Compound  Space group  Case  Functional  Result
LiTiSCl3  P-31m  carriers: electrons  DFT-HSE06  HSE06 electron effective mass along the lightest direction 0.63 m₀; assured HSE06 electron DOS effective mass 3.02 m₀; HSE06 Fermi surface complexity factor for electrons 5.7; assured Fermi surface complexity factor for electrons from HSE06 5.7; minimum vertical separation between the two lowest conduction bands near the CBM (HSE06) 0.09 eV; minimum vertical separation between the two lowest conduction bands near the CBM (HSE06, up to 5 eV) 0.09 eV
LuVBi2  P21/m  -  r2SCAN+rVV10  maximum local moment m_max 2.17 μB; saturation magnetic polarisation Js 0.00 T; modulus of the electron spin polarization P(EF) 0.00 %